First-principles data

Formula  Symmetry  experiment  Method  Result
Zr3Cu2Zn7  R-3m  -  DFT-r2SCAN  ρ × λ (worst axis) 18.7 ×10⁻¹⁶ Ω m²; transport spin polarisation -1 %
Sr6MgZn5  Cmmm  -  DFT-r2SCAN  Im ε_inter at ħω = 3 eV 4.0; Im ε_inter at ħω = 5 eV 3.5
C32H28Cl2CuN4  P-1  -  r2SCAN+rVV10  average volume per atom 9.6 Å^3/atom
LaYAg2  P4/mmm  -  DFT-r2SCAN  mean atoms-in-molecules (AIM) charge on La 1.31 e; mean atoms-in-molecules (AIM) charge on Y 1.58 e; mean atoms-in-molecules (AIM) charge on Ag -1.45 e
HfBe2  P6/mmm  density 8.322 g/cm³ (X-ray density)  DFT-r2SCAN  shear modulus of elasticity 111 GPa; modulus of elasticity 259 GPa; Poisson's ratio ν 0.17; mass density 8.33 g cm⁻³; incompressibility K 131 GPa; universal anisotropy 0.42
Ni5SiTe2  I4/mmm  -  r2SCAN+rVV10  Bader volume averaged over Ni sites 11.1 Å^3; Bader volume averaged over Si sites 10.9 Å^3; Bader volume averaged over Te sites 29.0 Å^3
Ta3V2Ga3  P63/mcm  -  DFT-r2SCAN  calculated band-gap energy 0.00 eV
NaIn2PaTe4  P2/m  -  r2SCAN+rVV10  tellurium 5s occupation number per atom 1.7; band center ε_5s − EF of occupied Te states -11.13 eV; tellurium 5p occupation number per atom 4.4; band center ε_5p − EF of occupied Te states -2.67 eV